Simulation summary

a-SiO2 on (001)-oriented β-Ga2O3, O atom (bonded to 1 Si at 1.65 Å and 2 Ga at 1.96 to 2.11 Å; 0.1 Å into the amorphous SiO2 from the interface) in a stack / PBEsol ΔSCF on HSE06 geometries (remark: atoms' shifts narrowly missed their lab check; one small model of the interface; includes this model's interface dipole) / ΔBE of O 1s (reference: mean line inside β-Ga2O3): 0.70 eV / initial-state part of the O 1s shift (relative to the mean line inside the β-Ga2O3): 0.38 eV / final-state (screening) part of the O 1s shift (relative to the mean line inside the β-Ga2O3): 0.32 eV